rev-vdW-DF2 gives the band of the antisymmetric C-H stretch of CH3 bonded to N (the lower in wavenumber of 2 such; 4 modes per cell) at the reacting site after the step O-SiMe3* + SiH(NMe2)3 → O-SiH(NMe2)2* + SiMe3(NMe2) (earlier: SiMe3(NMe2) binds at O-H and loses NMe2 as HNMe2) on α-cristobalite SiO2(101) with 4.9 single silanols per nm² (1.6 nm² cell) (remark: such values missed their lab check in r2SCAN+rVV10; the product may have lower forms) a harmonic wavenumber (intensity-weighted mean) of 2931 cm-1.